{"compound": "GaAl6BN8", "space_group": "P3m1", "system": "in the unit cell of InAl6BN8", "method": "HSE06 hybrid DFT", "theoretical band gap [eV]": 4.6}
{"compound": "lead disulfide", "space_group": "P63mc", "method": "B3PW91", "theoretical band gap [eV]": 1.1}